First-principles data

HSE06 hybrid DFT predicts that the (F(i) + O(i)) complex in diamond cubic elemental silicon [Fd-3m, No. 227] (charge 0, spin 1/2, about Cs symmetry, nucleus: Si with 4 Si at 2.31 to 2.37 Å and 1 F at 2.49 Å, 2.33 Å from the atom with the most spin) (remark: this charge is never the stable one; the isotropic part lacks core polarization) has an isotropic ²⁹Si hyperfine coupling a of -51.8 MHz and an axial ²⁹Si hyperfine coupling b (A∥ = a + 2b) of -2.06 MHz.